Computed values

crystal; system; functional; remark; ⁶⁷Zn quadrupolar coupling constant C_Q [MHz]
a-InGaZnO₄ at a low density of 5.24 g/cm³; "Zn atom (bonded to 4 O; 3.96 Å from the defect) at an O vacancy holding one H (charge -1; as H on metal; the missing O was bonded to 1 Ga and 2 Zn; nearest metals Zn at 1.6 Å, Ga at 1.7 Å, Zn at 2.1 Å, Zn at 2.8 Å and Zn at 3.7 Å)"; HSE06 on r²SCAN geometries; "such values missed their lab check; a learned potential made the glass; it may ionize in a larger cell; metals trap two of the electrons, and in HSE06 such forms are almost never as stable as charge +1"; 22.0